First-principles data

Zr₂MnPt₉ (space group P4/mmm), Zr_Pt× (site 1 of 4), 24-site supercell, all Δμ = 0 relative to the elemental phases / SevenNet-0 (machine-learned potential) / defect formation energy -1.3 eV
Rb2SrCaAs2 (space group P-4m2), neutral Rb-on-Sr antisite, 24-atom cell, from the pure elements / LDA (remark: doubtful: it includes the strain energy of another functional's geometry) / defect formation energy 2.5 eV